First-principles data

C28H26Cu2N6S4 (space group No. 2) was studied in r²SCAN+rVV10, where its mean Bader effective charge QB of N equals -1.39 e, its mean Bader effective charge QB of H equals 0.07 e, its mean Bader effective charge QB of Cu equals 0.73 e, its mean Bader effective charge QB of C equals 0.16 e and its mean Bader effective charge QB of S equals 0.12 e.

O7TaY3 (space group No. 2) was studied in DFT (r2SCAN), where its mean Bader effective charge QB of Y equals 2.25 e, its mean Bader effective charge QB of Ta equals 3.04 e and its mean Bader effective charge QB of O equals -1.40 e.

Within r²SCAN+U+rVV10, MnF2·2H2O (space group No. 12) is found to have a mean Bader effective charge QB of Mn of 1.64 e, a mean Bader effective charge QB of O of -1.29 e, a mean Bader effective charge QB of H of 0.65 e and a mean Bader effective charge QB of F of -0.83 e.

In3Se6Y (space group No. 11) was studied in r²SCAN+rVV10, where its mean Bader effective charge QB of Y equals 1.94 e, its mean Bader effective charge QB of In equals 1.24 e and its mean Bader effective charge QB of Se equals -0.95 e.

LaNi8Si3 (space group No. 15) was studied in DFT (r2SCAN), where its mean Bader effective charge QB of La equals 1.53 e, its mean Bader effective charge QB of Ni equals -0.28 e and its mean Bader effective charge QB of Si equals 0.23 e.

Nd2Tl (space group No. 194) was studied in DFT (r2SCAN), where its mean Bader effective charge QB of Nd equals 0.96 e and its mean Bader effective charge QB of Tl equals -1.91 e.

Within DFT (r2SCAN), Nb14S5 (space group No. 62) is found to have a mean Bader effective charge QB of Nb of 0.52 e and a mean Bader effective charge QB of S of -1.46 e.

O16P4V3 (space group No. 15) was studied in r²SCAN+U+rVV10, where its mean Bader effective charge QB of V equals 2.28 e, its mean Bader effective charge QB of P equals 3.86 e and its mean Bader effective charge QB of O equals -1.39 e.